Computed values

| Compound | Space group | Functional | Result |
|---|---|---|---|
| SrCaCoAl | Cm | HSE12 | volume per atom 29.3 A^3/atom |
| InZnAs2 | P2/m | PBEsol | theoretical Eg 0.00 eV |